Calculated properties

When HfZr2S4Se2 in P-3m1 is calculated with optB88-vdW, the single-crystal elastic constant C13 is 11.26 GPa, the single-crystal elastic constant C33 is 41.94 GPa, the single-crystal elastic constant C44 is 11.55 GPa and the VRH Poisson's ratio is 0.228.

When GeSi5 in P3m1 is calculated with DFT (PBEsol), the single-crystal elastic constant C13 is 40.99 GPa, the single-crystal elastic constant C33 is 186.8 GPa, the single-crystal elastic constant C44 is 54.57 GPa, the VRH Poisson's ratio is 0.225, the calculated Vickers hardness (empirical relation) is 9.121 GPa and the polycrystalline longitudinal sound velocity is 7.685 km s⁻¹.

We ran DFT (PBEsol) on HfTiMoCu in P4mm and found that its single-crystal elastic constant C13 is 108.0 GPa, its single-crystal elastic constant C33 is 207.8 GPa, its single-crystal elastic constant C44 is 50.15 GPa, its VRH Poisson's ratio is 0.346, its polycrystalline longitudinal sound velocity is 4.694 km s⁻¹ and its polycrystalline transverse sound velocity is 2.276 km s⁻¹.

We ran DFT (PBEsol) on La4Ti2MgZnN2 in I4/mmm and found that its single-crystal elastic constant C13 is 44.70 GPa, its single-crystal elastic constant C33 is 220.8 GPa, its single-crystal elastic constant C44 is 40.58 GPa, its maximum site-projected spin moment is 0.475 μB, its VRH Poisson's ratio is 0.262 and its polycrystalline longitudinal sound velocity is 4.747 km s⁻¹.

When SrAg2S2 in P-3m1 is calculated with hybrid DFT (HSE06), the single-crystal elastic constant C13 is 38.07 GPa, the single-crystal elastic constant C33 is 92.72 GPa, the single-crystal elastic constant C44 is 25.54 GPa, the VRH Poisson's ratio is 0.295, the polycrystalline longitudinal sound velocity is 4.149 km s⁻¹ and the polycrystalline transverse sound velocity is 2.235 km s⁻¹.

When Al2CO in I-42d is calculated with DFT (PBEsol), the single-crystal elastic constant C13 is 121.4 GPa, the single-crystal elastic constant C33 is 263.8 GPa, the single-crystal elastic constant C44 is 121.1 GPa and the VRH Poisson's ratio is 0.290.

We ran DFT (PBEsol) on Al5P3As2 in I-4m2 and found that its single-crystal elastic constant C13 is 61.36 GPa, its single-crystal elastic constant C33 is 119.1 GPa, its single-crystal elastic constant C44 is 56.06 GPa, its VRH Poisson's ratio is 0.273, its calculated Vickers hardness (empirical relation) is 6.520 GPa and its polycrystalline longitudinal sound velocity is 6.875 km s⁻¹.

When Mg2HgZn2Se5 in R3m is calculated with DFT (PBEsol), the single-crystal elastic constant C13 is 36.69 GPa, the single-crystal elastic constant C33 is 95.03 GPa, the single-crystal elastic constant C44 is 14.52 GPa, the VRH Poisson's ratio is 0.349, the polycrystalline longitudinal sound velocity is 3.892 km s⁻¹ and the polycrystalline transverse sound velocity is 1.874 km s⁻¹.

When ScPt2Ga in I-4m2 is calculated with DFT (PBEsol), the single-crystal elastic constant C13 is 134.1 GPa, the single-crystal elastic constant C33 is 244.5 GPa, the single-crystal elastic constant C44 is 43.21 GPa, the isotropically averaged Drude plasma energy is 4.880 eV, the Drude ħω_p (ab-plane component) is 5.230 eV and the c-axis unscreened plasma energy is 4.091 eV.

When Al4As3Sb in P3m1 is calculated with SG4, the single-crystal elastic constant C13 is 36.03 GPa, the single-crystal elastic constant C33 is 136.3 GPa, the single-crystal elastic constant C44 is 26.45 GPa, the VRH Poisson's ratio is 0.288, the calculated Vickers hardness (empirical relation) is 5.037 GPa and the polycrystalline longitudinal sound velocity is 5.363 km s⁻¹.

When SrNiCu2 in R-3m is calculated with DFT (PBEsol), the single-crystal elastic constant C13 is 20.62 GPa, the single-crystal elastic constant C33 is 107.9 GPa, the single-crystal elastic constant C44 is 13.86 GPa, the isotropically averaged Drude plasma energy is 4.723 eV, the Drude ħω_p (ab-plane component) is 5.278 eV and the c-axis unscreened plasma energy is 3.348 eV.

When Ta3Mn2Fe in P4/mmm is calculated with DFT (r2SCAN), the single-crystal elastic constant C13 is 151.3 GPa, the single-crystal elastic constant C33 is 407.7 GPa, the single-crystal elastic constant C44 is 93.56 GPa, the maximum site-projected spin moment is 1.444 μB, the VRH Poisson's ratio is 0.303 and the polycrystalline longitudinal sound velocity is 5.288 km s⁻¹.